ordered WSe₁.₅Te₀.₅ [C2/m], freestanding sheet, 2 layers thick | rev-vdW-DF2 | mean distance to the nearest neighbour: 2.575 Å | height between the outermost atoms: 10.29 Å | mean spacing of the layers: 6.570 Å
Bi3SbSeTe5 [Cm], (010) surface, 4.3 Å film | LAK | ionization energy: 4.7 eV
TaSiC₂ [P3m1], neutral C monovacancy (next to 3 Si and 1 Ta), supercell size: 36 atoms, reference: pure elements | DFT (r2SCAN) | formation energy: 2.1 eV
MoSeTe [P3̄m1], freestanding sheet, 2 layers thick | DFT (r2SCAN) | ionization energy: 5.6 eV
In3AlP4 [Cm], (010) surface, 4.1 Å film | HSE06@PBE | ionization energy: 6.0 eV
ordered Ge₀.₇Si₀.₃ [Cm], neutral Ge antisite on the Si site (site 3 of 3), 30-atom simulation cell, Si-rich chemical potentials | DFT (PBEsol) | formation energy: -0.1 eV
(110) Rb₃BrI₂ surface [P4/mmm], 9.1 Å thick film | HSE06@PBE | calculated smallest direct gap: 4.243 eV
BaLaAuSi₃ [Amm2], Bi dopant on a Si site (site 1 of 6), 1-in-12 replacement | PET-OMat-S (machine-learned potential) | substitution energy: 0.3 eV
Ce₄IrRuFe₂Si₄ [I4̄2m] | DFT (r2SCAN) (remark: doubtful) | density of states within about 0.4 eV of the Fermi level: 1.064 states/eV per atom | spin polarisation near the Fermi level: 53.20 % | largest spin moment on one atom: 0.763 μB
monoclinic NaOH [P21/m], (010) surface, 6.7 Å film | HSE06@PBE | ionization energy: 5.6 eV
(010) Ga₃P₂As surface [Imm2], 17.8 Å thick film | RPBE | surface energy: 0.6 J/m2
ordered AgCl₀.₆Br₀.₄ [Immm] | DFT-LDA | calculated band gap: 0.4 eV
KBr [Pm3̄m], Se dopant on a Br site, 1-in-16 replacement | DFT-LDA | calculated widest gap near the Fermi level: 2.870 eV | calculated gap between filled and empty levels: 0.000 eV; vs lab value: undoped KBr (rock-salt, Fm-3m): band gap 7.5 eV (approximate)
ordered PbSe₀.₅S₀.₅, freestanding sheet | DFT (PBEsol) (remark: doubtful: the cell and its end members may not have kept one structure) | energy of mixing from PbSe and PbS as such sheets: 9.753 meV/atom
Hf₂ZrS₂Se₄ [Cm], freestanding sheet, 2 layers thick | PBE0@PBE | calculated smallest direct gap: 2.126 eV
Ta₃CN₂ [Pmm2], neutral C antisite on the N site (site 3 of 3), supercell size: 24 atoms, reference: pure elements | DFT (r2SCAN) | formation energy: 2.4 eV